* BiGaWO6 in P312, trigonal: SCAN+rVV10 formation energy from the elements -2.0 eV/atom
* B20 MnSi, P = 15 GPa: DFT-PBEsol density of electronic states g(E) within roughly 0.2 eV on either side of the Fermi level 0.767 states/eV per atom, spin polarization around the Fermi energy -16.44 %, largest on-site spin moment 0.802 μ_B; vs measured: MnSi (B20, P213) at ambient pressure: ordered moment 0.4 μB (for Mn, approximate, helical ordered state)
* K2SiH6 in Fm-3m, cubic: DFT-r2SCAN isotropic Poisson ratio (VRH) 0.246, isotropic aggregate VP 4.893 km s⁻¹, transverse sound velocity vt of the polycrystalline aggregate 2.839 km s⁻¹, Debye temperature from elastic constants 399.8 K
* Ca2H3Br in P-3m1, +0.8% uniaxial strain along [0001]: DFT-HSE06 computed band gap 2.5 eV
* TiSb3P in Pm, monoclinic, +3% uniaxial deformation along [010]: DFT-PBEsol density of electronic states g(E) within roughly 0.2 eV on either side of the Fermi level 0.733 states/eV per atom, strain energy Es 5.337 meV atom⁻¹, σ (uniaxial, tension positive) 1.687 GPa
* Mg2Cd2S3Se in P4/mmm, tetragonal: MACE-MPA-0 (machine-learned potential) volume 20 Å³/atom
* CSe2 in P42/mnm, tetragonal, P = 0.5 GPa: r2SCAN+D3(BJ) volume 28 Å³/atom
* BAl2N2As in P3m1, trigonal: vdW-DF2 average electron effective mass 0.28 m_0